MoI4(g) → Mo(s) + 2 I2(g)
functional: CCSD(T) with measured sublimation enthalpies
ΔHr at 298 K: 0.47 eV

reaction RuOF4(g) + 2 H2O(g) → Ru(s) + 3/2 O2(g) + 4 HF(g)
functional: ωB97M(2) with measured sublimation enthalpies
remark: the same calculation in ωB97M-V missed its lab check
ΔHr at 298 K: 1.68 eV

reaction Ir(EtCp)(CO)2(g) + 1/4 O2(g) → Ir(s) + cyclo[C(CHCH3)CHCHCHCH](g) + 2 CO(g) + 1/2 H2O(g)
functional: ωB97M(2) with measured sublimation enthalpies
remark: the same calculation in ωB97M-V missed its lab check
ΔHr at 298 K: 1.52 eV

reaction Rh(acac)(cod)(g) + 11/2 N2H4(g) → Rh(s) + 11 HCN(g) + 2 CO(g) + 15 H2(g), acac: acetylacetonate, cod: 1,5-cyclooctadiene
functional: CCSD(T) with measured sublimation enthalpies
ΔHr at 298 K: 9.93 eV

1:2:2 reaction of gaseous Mo(C6H6)2, SiHCl3 and H2 yielding one formula unit of solid MoSi2 plus 2 C6H6(g) and 6 HCl(g)
functional: ωB97M(2) with measured sublimation enthalpies and rev-vdW-DF2's formation energy of the solid
remark: the same calculation in ωB97M-V missed its lab check
ΔHr at 298 K: 1.70 eV